Simulation summary

DFT-r2SCAN run on Ba2Pd3PtIn4 in P-4m2 finished: average Bader volume of Ba = 26.6 Å3, average Bader volume of Pd = 25.6 Å3, average Bader volume of Pt = 27.0 Å3, average Bader volume of In = 22.5 Å3
DFT-r2SCAN run on TaCoPd in Cmcm finished: average Bader volume of Ta = 13.6 Å3, average Bader volume of Co = 13.2 Å3, average Bader volume of Pd = 16.1 Å3